First-principles data

crystal; functional; ⁴T2 absorption [eV]; Stokes shift of ⁴T2 [eV]; emission energy [eV]
Rb2LiScF6 doped with trivalent chromium at an applied pressure of 2.3 GPa; VASP and PySCF (embedded CASSCF); 1.774; 0.336; 1.438
K2SiF6 doped with tetravalent manganese and held at 8 GPa; embedded-cluster CASCI(3,5) on r²SCAN orbitals; 2.597; 0.366; 1.791